Computed values

Within r²SCAN, AlGa₃Pt₄Sr₂ (P-4m2) (remark: metallic, and in good metals electrons carry most of the heat) is found to have a Pugh's ratio B/G of 6.39, a vl of 3.37 km s⁻¹, a shear wave velocity of 1.21 km s⁻¹, a Debye sound velocity vD of 1.38 km s⁻¹, a characteristic Debye temperature Θ of 152 K and a κph,min of 0.44 W m⁻¹ K⁻¹.

HgClO₄H (Pbcm) was studied in r²SCAN+rVV10, where its Pugh's ratio B/G equals 4.23, its vl equals 3.04 km s⁻¹, its shear wave velocity equals 1.29 km s⁻¹, its Debye sound velocity vD equals 1.46 km s⁻¹, its characteristic Debye temperature Θ equals 183 K and its κph,min equals 0.55 W m⁻¹ K⁻¹.